We ran r²SCAN ΔSCF on the point defect Va_Se in cubic ZnSe (charge 0, atom: Se with 4 Zn at 2.38 to 2.48 Å, 4.0 Å from the defect) (remark: such values missed their lab check, which had only other elements) and found that its core-level Se 3d binding-energy shift (relative to the perfect crystal) is 0.18 eV, its initial-state part of the Se 3d shift (relative to the perfect crystal) is 0.18 eV and its final-state (screening) part of the Se 3d shift (relative to the perfect crystal) is 0.00 eV.